compound, case, method, remark, "core-level C 1s binding energy (from the vacuum level of the adsorbate-free surface, calibrated to one measured line) [eV]"
"dehydrated a-SiO2 (strained, exposed Si sites, 1.4 free OH nm⁻²)", "C atom (bonded to 3 C) of intact adsorbed benzaldehyde, at a coverage of 0.69/nm²", PBEsol ΔSCF on r²SCAN+rVV10 geometries, "its lab check passed, but had no case like this; one small patch, and a learned potential made the glass; the surface is metastable, as it has a lower form; at best metastable, as a reacted form is lower", 291.62